SevenNet-l3i5 (machine-learned potential) run on CuNiTe in F-43m, no. 216 finished: Voigt–Reuss–Hill shear modulus = 16.89 GPa, Young's modulus (Voigt–Reuss–Hill average) = 47.86 GPa, C11 = 112.8 GPa, C12 = 87.47 GPa, C44 = 20.50 GPa, Poisson's ratio (Hill) = 0.417
DFT (PBEsol) run on Nb2SrBa3O9 in P-3m1, no. 164, -4.5% biaxial (10-10) strain at constant perpendicular cell length finished: lowest optical phonon frequency at Γ (imaginary shown as negative) = -158.0 cm⁻¹
SevenNet-l3i5 (machine-learned potential) run on Ga2YLa in Amm2, no. 38 (remark: without LO-TO splitting) finished: highest-frequency Γ mode without LO–TO splitting = 158 cm⁻¹
optB88-vdW run on Fe4LaCa3C4 in I4mm, no. 107, -1% (100) biaxial strain finished: density of states N(E) averaged over approximately EF ± 0.4 eV = 0.780 states/eV per atom
WC run on Ti2Na2O5 in C2/m, no. 12 finished: computed band gap = 3.17 eV
HSE06 hybrid DFT run on Gd2Si2O7 in C2/m finished: maximum local spin moment = 6.933 μ_B
DFT (PBEsol) run on Al4InPt5 in P4/mmm, no. 123 (remark: without LO-TO splitting) finished: highest-frequency Γ mode without LO–TO splitting = 357 cm⁻¹
r2SCAN meta-GGA run on K4H3F in I4/mmm, no. 139, at 3 GPa finished: computed band gap = 4.13 eV